MoSi$_2$ (molybdenum disilicide) in I4/mmm, germanium impurity atoms dissolved, element-rich limits at μ$_i$ = μ$_i$(pure element) or where a vacancy formation energy reaches zero, other compounds neglected / RPBE on r2SCAN geometries (remark: not checked against measurements; may not be converged with the cell's size; a lower, disordered structure isn't counted; this route is in doubt) / equilibrium activation energy of diffusion as an interstitial, from its most stable site (Mo-rich): 6.58 eV / equilibrium activation energy of diffusion as an interstitial, from its most stable site (Si-rich): 5.89 eV
BaSnO$_3$ crystallized in a perovskite lattice, (001) film at +3% biaxial strain, space group Fmmm, pseudocubic axes a ≤ b / PBEsol (remark: not checked against measurements; its symmetry isn't settled) / lattice constant a: 4.246 Å / lattice constant b: 4.246 Å / lattice constant c: 4.044 Å / volume per formula unit: 72.92 Å³ / mean bond angle at the anions that join octahedra: 172.1 degrees
interstitial Cu in amorphous Zr$_2$Al$_2$O$_7$, q = -1 e, Fermi level in mid-gap, arithmetic mean over the global-minimum sites of the cells / r²SCAN (remark: not checked against measurements; a learned potential made the glass; charge or spin leaves the guest in some cells; the glass settled further in some cells) / solution energy (against bulk Cu): 3.52 eV / solution energy (against a free Cu atom): -0.38 eV
isolated K atom on defective free-standing ML 1T-HfSe$_2$ (one V_Se, upper Se sublayer), binding site reached from above, in-plane periodic sheet, 47 atoms per cell excluding the adatom / HSE06+rVV10 on r2SCAN+rVV10 geometries / highest filled level relative to the vacuum (on the atom's side): -4.27 eV / lowest empty level relative to the vacuum (on the atom's side): -4.02 eV
gas-phase dissociative electron attachment e⁻ + Zr(NCO)(OMe)3 → Zr(OMe)3 + NCO⁻ / ωB97M-V//ωB97X-D3(BJ) (remark: not checked against measurements) / thermochemical threshold energy at 0 K: 1.74 eV
amorphous In-Ga-Zn-O (In:Ga:Zn = 4:2:3), Ga atom (bonded to 4 O; 3.86 Å from the defect) at interstitial H (charge -1; as H on metal; nearest metals Ga at 1.6 Å, Zn at 2.0 Å, In at 2.7 Å, Zn at 3.0 Å and Zn at 3.3 Å) / HSE06 on r2SCAN geometries (remark: such values missed their lab check; a learned potential made the glass; usually not the lowest form at this charge) / quadrupole coupling C_Q of ⁷¹Ga: 10.3 MHz
the aqueous cleavage of the Si-Si bond of SiH(SiH3)(OH)-SiH3 (a cluster model of silicon) by F⁻, 3 further explicit waters, etchant at 1 mol/L, associative path / ωB97M-V/SMD//B3LYP-D4 (remark: this method missed its lab check; the change with temperature is unreliable; rough, as its top isn't a saddle) / Gibbs energy barrier at 80 °C (largest rise from the reactants or any minimum reached first): 65.9 kJ/mol / log10 of the Eyring rate per bond in s⁻¹ (80 °C, 1 mol/L of etchant): 3.1
amorphous SiO$_2$ with 4.1 OH/nm², full inhibitor layer of isopropanol (bound by iPrOH → C3H7O* + H*, opening a bond of the surface), grafting density 1.4 molecules/nm², 1.45 nm² simulation cell / r2SCAN+rVV10 (remark: this method missed its lab check on layers' densities and losses; one more molecule would fit; one patch of a glass that a learned potential made; sensitive to the site; the layer with a gap isn't in its best packing; the slab has a lower form; this layer may not form) / reaction energy of putting back the most weakly held molecule: -2.05 eV